Sr₂La₂O₂S₃ (C2/m) by r²SCAN -> lattice parameter a 13.65 Å, length of lattice vector b 4.140 Å, c lattice constant 10.56 Å, theoretical density 4.233 g/cm^3, nearest-neighbor distance averaged over all atoms 2.483 Å, β (conventional cell) 130.2 degrees
Sn₄GeSi₃ (Pmm2) by r²SCAN -> lattice parameter a 4.244 Å, length of lattice vector b 4.280 Å, c lattice constant 12.11 Å, theoretical density 4.770 g/cm^3, nearest-neighbor distance averaged over all atoms 2.572 Å
BaMgAlSn₂ (I4̄m2) by r²SCAN -> lattice parameter a 4.686 Å, c lattice constant 12.97 Å, theoretical density 4.968 g/cm^3, nearest-neighbor distance averaged over all atoms 3.033 Å, shortest Mg–X distance (X in the first shell) 2.874 Å, maximum distance from Mg to its first-shell neighbors 2.874 Å
Ba₂SrWO₆ (C2/m) by r²SCAN -> lattice parameter a 10.44 Å, length of lattice vector b 6.035 Å, c lattice constant 6.138 Å, theoretical density 6.731 g/cm^3, nearest-neighbor distance averaged over all atoms 2.131 Å, β (conventional cell) 125.0 degrees